{"compound": "β-gallium oxide", "space_group": "#12", "system": "defect pair of a Zn substitutional on Ga and a S substitutional on O (Zn_Ga–S_O), charge 0, spin 1/2, on the Ga site with 4 O at a mean 1.84 Å and the O site with 3 Ga at a mean 1.91 Å, about Cs symmetry, nucleus: S with 1 Zn at 2.31 Å and 2 Ga at 2.31 to 2.32 Å, part of the defect and with the most spin", "method": "HSE06", "remark": "this charge is never the stable one; the isotropic part lacks core polarization", "isotropic component of the sulfur-33 hyperfine interaction [MHz]": 19.9, "anisotropic ³³S hyperfine parameter b (A∥ = a + 2b) [MHz]": 73.7}
{"compound": "diamond cubic silicon", "system": "defect pair of interstitial N and substitutional S (Nᵢ–S_Si), charge 0, spin 1/2, about Cs symmetry, nucleus: S with 3 Si at 2.30 to 2.34 Å, part of the defect, 2.34 Å from the atom with the most spin", "method": "r2SCAN on HSE06 geometries", "remark": "the cell is far too small for this state; the isotropic part lacks core polarization", "isotropic component of the sulfur-33 hyperfine interaction [MHz]": 142, "anisotropic ³³S hyperfine parameter b (A∥ = a + 2b) [MHz]": 3.02}
{"compound": "zincblende Si₀.₅Ge₀.₅", "system": "S substitutional on Si (S_Si), an ordered alloy, charge +1, spin 1/2, about Td symmetry, nucleus: S with 4 Ge at 2.51 Å, part of the defect, 2.51 Å from the atom with the most spin", "method": "HSE06", "remark": "the isotropic part lacks core polarization", "isotropic component of the sulfur-33 hyperfine interaction [MHz]": 374, "anisotropic ³³S hyperfine parameter b (A∥ = a + 2b) [MHz]": 0.00}